Simulation summary

Compound	System	Theory	Remark	Result
α-cristobalite SiO2(101) with 4.9 single Si-OH groups per nm²	reaction O-Co(iPr-amd)* + H2 → O-CoH* + HiPr-amd (co-reactant's ligand exchange; following O-H* + Co(iPr-amd)2 → O-Co(iPr-amd)* + HiPr-amd; the grafted Co is bonded to one O and one OH of the surface; iPr-amd = N,N'-diisopropylacetamidinato), in-plane supercell area 1.63 nm²	r2SCAN+rVV10	not checked against measurements; the reference surface isn't in its lowest form; the reference surface relaxed to a lower form	precursor-state adsorption energy before reaction (negative = bound) -0.06 eV; E(separated products) − E(separated reactants) 1.68 eV; ΔE_rxn from the separated reactants to the separated products, at the most favourable site found 1.47 eV; reaction energy from separated reactants to adsorbed products, before desorption -0.19 eV; E_des of the gaseous product 1.86 eV
otherwise H-covered Ge(110)	reaction B(CH3)3(g) → B(CH3)2* + CH3* (dissociative adsorption) at two bonded surface atoms (bare Ge and bare Ge), 1.36 nm² cell	r2SCAN+rVV10	not checked against measurements	precursor-state adsorption energy before reaction (negative = bound) -0.36 eV; product energy referenced to the separated reactants -1.18 eV